- BaCu$_{2}$Te$_{2}$ (barium copper telluride) [#164]: hybrid DFT (HSE06) volume per atom 28 Å3/atom
- MgCdTe2 [I-42d]: DFT (r2SCAN) frequency of the lowest Γ-point optical mode (negative values denote imaginary frequencies) 43.00 cm-1, κ$_{l}$,avg (300 K) 5.342 W/m·K, lattice contribution to the thermal conductivity normal to the c axis at room temperature 5.223 W/m·K, c-axis component of the lattice thermal conductivity tensor at room temperature 5.582 W/m·K, mean κ$_{lat}$ of the monoisotopic crystal at room temperature 5.444 W/m·K
- chromium tetraboride [#58]: SCAN+rVV10 heat of formation -0.2 eV atom⁻¹
- zinc-blende ZnSe [F-43m], +1.5% uniaxial strain along [110]: Stillinger-Weber (force field) elastic strain energy 1.226 meV/atom, uniaxial stress σ (positive in tension) 1.195 GPa